At the r2SCAN meta-GGA level, Re7Ir [P-6m2] shows a magnetic moment of 0.00 μB per atom.
At the r2SCAN meta-GGA level, cubic AuCa [Pm-3m] shows a formation energy of -0.82 eV per atom.
At the r2SCAN meta-GGA level, CaCu2Ga8 [I4/mmm] shows a formation energy of -0.24 eV per atom.
According to r2SCAN meta-GGA, orthorhombic Sc3Y [Cmcm] has a volume of 27.2 Å³ per atom.
At the r2SCAN meta-GGA level, tetragonal GaInO6Te [P42nm] (temperature: 300) shows a lattice thermal conductivity in its best direction at 300 K by the Boltzmann equation in r2SCAN of 14.19 W/(m K), a mean lattice thermal conductivity with one isotope of each element at 300 K by the Boltzmann equation in r2SCAN of 13.67 W/(m K), a share of the heat-carrying phonons' scattering that is by four-phonon collisions at 300 K by the Boltzmann equation in r2SCAN of 3.8 %, a free path beyond which half of the heat is carried at 300 K by the Boltzmann equation in r2SCAN of 51.2 nm, a lattice thermal conductivity along a at 300 K by the Boltzmann equation in r2SCAN of 13.21 W/(m K) and a lattice thermal conductivity along b at 300 K by the Boltzmann equation in r2SCAN of 13.21 W/(m K).
According to r2SCAN, of the electrons alone, at long wavelengths, karrooite (MgTi2O5) [Cmcm] has a birefringence of 0.134 and a refractive index of 2.167. When it is measured, the refractive index is 2.11 (at 589 nm, least principal value).
According to r2SCAN+rVV10, tetragonal InNbRu2 [P4/mmm] has a density of 10.64 g/cm³, a cohesive energy of 6.04 eV/atom and a states at Fermi level of 0.355 per eV per atom.
At the r2SCAN meta-GGA level, monoclinic K4ORb2 [P21/m] shows a theoretical band gap of 0.00 eV.